DFT results

Formula & Space group & System & Theory & Result & measured \\
\hline
SnGe$_3$S$_4$ & C2/m & -2% (001) biaxial strain & PET-OMat-S (machine-learned potential) & ΔE vs. the undeformed cell 5.934 meV atom⁻¹; mean in-plane stress σ$_∥$ (positive = tensile) -2.295 GPa & - \\
CoFe & C2/c & - & PBE & D(E) averaged from about 0.4 eV below to about 0.4 eV above E$_F$ 0.744 states/eV per atom; spin polarisation of the electronic states near the Fermi level -55.43 %; maximum atom-resolved spin moment 2.656 μ_B; energy difference ΔE with respect to the P21/m ordered configuration -25.86 meV atom⁻¹ & Fe0.5Co0.5 (alloy): ordered moment = 2.9 μB (for Fe, neutron diffraction) \\